NbRuSr2O6 [P4/mmm]
functional: DFT-PBEsol
mass per unit volume: 6.205 g/cc
average nearest-neighbor distance: 2.112 angstrom
a: 3.978 angstrom
unit-cell edge length c: 7.866 angstrom
mean bond length between the Ru site and its 6 nearest neighbours: 1.991 angstrom